[DFT-r2SCAN] Sc4BiSbN in Cmcm: Sc 3d projected DOS at the Fermi level (states/eV per Sc atom) = 1.04, Bi 6s projected DOS at the Fermi level (states/eV per Bi atom) = 0.008, Bi 6p projected DOS at the Fermi level (states/eV per Bi atom) = 0.10, Sb 5s projected DOS at the Fermi level (states/eV per Sb atom) = 0.007, Sb 5p projected DOS at the Fermi level (states/eV per Sb atom) = 0.10, N 2p projected DOS at the Fermi level (states/eV per N atom) = 0.064
[r²SCAN+rVV10 shifted to the HSE06 gap] Pb3Te2Cl2 in C2/m: n (λ = 589 nm, E at 32° to c) = 2.96, n(589 nm) at 16° from the a axis = 4.12, n_b(589 nm) = 5.03
[DFT-r2SCAN] Sc3Mn2Ga6 in Pnma (remark: metallic, and in good metals electrons carry most of the heat): bulk modulus divided by modulus of rigidity = 1.57, P-wave velocity V_P = 5.18 km s⁻¹, transverse elastic wave velocity v_t = 3.04 km s⁻¹, v_m = 3.37 km s⁻¹, Debye temperature (Θ_D) = 392 K, minimum lattice thermal conductivity κ_min = 0.96 W/m-K
[DFT-r2SCAN] CsCuPdF5 in Imma: energy above the hull (EAH) = 12 meV atom⁻¹, crystal binding energy relative to isolated atoms = 3.65 eV/atom, ρ = 4.98 g/cc
[DFT-r2SCAN] zirconium monogermanide in Fm-3m: Zr 4d projected DOS at the Fermi level (states/eV per Zr atom) = 0.22, Ge 4s projected DOS at the Fermi level (states/eV per Ge atom) = 0.001, Ge 4p projected DOS at the Fermi level (states/eV per Ge atom) = 0.17
[DFT-r2SCAN] TbIrSi in Pnma: EFG tensor eigenvalue V_zz for Si = 1.86 ×10²¹ V/m², η_Q(Si) = 0.16
[r²SCAN+rVV10] CsRuBr6 in F-43m, 99Ru Mössbauer spectrum: Ru isomer shift relative to Ru metal = -0.28 mm/s, Ru quadrupole coupling constant = -0.01 mm/s, EFG tensor eigenvalue V_zz for Ru = -0.16 ×10²¹ V/m², η_Q(Ru) = 0.00
[DFT-r2SCAN] Ba2PtSn in P2_1/m: ratio of absorption cross-section to particle volume for a small sphere suspended in water at wavelengths of 400 to 700 nm = 17 μm²/μm³, ratio of absorption cross-section to particle volume for a small sphere suspended in water at wavelengths of 700 to 1350 nm = 5.4 μm²/μm³
[DFT-r2SCAN] BaTh2NpN5 in Immm: EFG tensor eigenvalue V_zz for Ba = 6.71 ×10²¹ V/m², η_Q(Ba) = 0.83, Ba quadrupolar coupling constant C_Q (absolute value) = 38.3 MHz, max. NQR freq. (Ba) = 21.2 MHz, EFG tensor eigenvalue V_zz for Th = 18.7 ×10²¹ V/m², η_Q(Th) = 0.97
[DFT-r2SCAN] CaMnCoC2 in I-4m2: maximum integrated spin magnetization within an atomic sphere = 1.75 μB
[DFT-r2SCAN] W3Mn3C in Fd-3m: magnetic moment per atom = 0.4 μB per atom
[r²SCAN+rVV10] Cs3KAu2As2 in Pm: electron effective mass m_e* along the b direction = 0.28 m₀, electron effective mass m* along a direction tilted 6° from the reciprocal axis a* = 0.46 m₀, conduction-band effective mass at 6° from the c axis = 0.59 m₀
[DFT-r2SCAN] TiCo4Al in F-43m: volume per atom = 12 A^3/atom
[DFT-r2SCAN] La3Pt4Ga4 in Immm: L* = 75, CIELAB red-green coordinate a* = 2, CIELAB yellow-blue coordinate b* = 2, C* = 3
[r²SCAN+rVV10] C10H6F3N in P2_12_12_1: ⟨q_Bader⟩(C) = 0.28 e, ⟨q_Bader⟩(H) = 0.09 e, ⟨q_Bader⟩(N) = -1.30 e, ⟨q_Bader⟩(F) = -0.68 e
[DFT-r2SCAN] CaPt2SnSi in P4/nmm: calculated fundamental gap including spin–orbit effects = 0.00 eV